Computed values

When interstitial Zn in cubic BAs (F-43m) (charge +2) is calculated with HSE, the interatomic separation r(Zn-B) for the 4 B atoms closest to Zn is 2.14 Å, the force constant k of the Zn–B stretch (4 nearest B atoms) is 5.3 eV/Å², the interatomic separation r(Zn-As) for the 6 As atoms closest to Zn is 2.50 Å and the force constant k of the Zn–As stretch (6 nearest As atoms) is 5.3 eV/Å².